Computed values

Q: What does HSE06 hybrid DFT give for the In_Si-Zn_Si complex in silicon (Si) (μ_tot(q = 0) = 1 μB, μ_tot(q = -1) = 0 μB)?
A: The offset ΔQ of the potential energy curve minima for charge states 0 and -1 is 0.84 amu^½ Å and the maximum atomic displacement between charge states 0 and -1 is 0.05 Å.

Task: estimate the r2SCAN on r2SCAN+rVV10 geometries result for an N atom (bonded to 2 C and Si) of intact adsorbed SiH3(NiPr2) on bare β-Si3N4(0001) (coverage 0.67 per nm²) (remark: the surface is metastable, as it has a lower form; at best metastable, as a reacted form is lower).
Answer: net Bader charge of the nitrogen atom in the ground state -1.55 e, Bader charge on N in the core-hole state, including the charge of the hole -1.33 e and adsorbate's uptake of Bader electrons in response to core ionisation (overstates the charge transfer) 0.18